DFT results

Q: What does HSEsol give for RbTlCl2 in P4/mmm?
A: The calculated least direct gap is 3.53 eV, the calculated band gap with spin-orbit coupling is 3.17 eV, the density is 4.49 g/cm³ and the energy above competing phases is -1 meV/atom.

Task: estimate the HSE06 hybrid DFT result for thallium monosulfide in P-62m.
Answer: calculated least direct gap 1.72 eV
In the lab, TlS (α-NaFeO2 type, R-3m) shows an optical gap of 1.0 eV (normal conditions, approximate, optical absorption).

Task: estimate the r2SCAN meta-GGA result for EuWO4 in I41/a.
Answer: calculated least direct gap 0.26 eV

Task: estimate the HSE06 hybrid DFT result for Rb2TlAlF6 in Fm-3m.
Answer: calculated least direct gap 6.69 eV, density 4.75 g/cm³ and energy above competing phases 12 meV/atom